DFT results

amorphous Ga-Zn oxide (Ga:Zn = 5:1), Ga atom (bonded to 4 O; 3.38 Å from the defect) at an O vacancy holding one H (charge +1; as H on metal; the missing O was bonded to 3 Ga; nearest metals Ga at 1.9 Å, Ga at 2.0 Å, Ga at 2.3 Å, Ga at 3.4 Å and Ga at 3.4 Å)
functional: DFT-r2SCAN
remark: such values missed their lab check; a learned potential made the glass
⁷¹Ga quadrupole coupling constant (C_Q): 16.3 MHz
asymmetry parameter η of the electric field gradient tensor: 0.76